Calculations on NaCaAt3 (P63/mmc) (at 3 GPa) with GAM yield a volume of 43 Å³/atom.
With DFT-PBEsol, we obtain for NbAlW10 (P-1) a lowest optical phonon at the zone centre (negative if imaginary) of 131.6 cm⁻¹.